{"formula": "W(110) + (2×1)-O(3-fold hollow) at θ = 1/2", "case": "reaction [C2H6N]* + HfCl4 → Cl* + [C2H6N]HfCl3* at a full inhibitor layer of (dimethylamino)trimethylsilane (bound by SiMe3(NMe2) → SiC3H9* + C2H6N*; 1.2 per nm²), 1.70 nm² cell", "xc": "r2SCAN+rVV10", "remark": "not checked against measurements; a higher saddle may lie on the way; an unconfirmed saddle; other bonds change too", "transition-state energy relative to the separated reactants [eV]": -0.57, "energy barrier with respect to the adsorbed state [eV]": 1.19}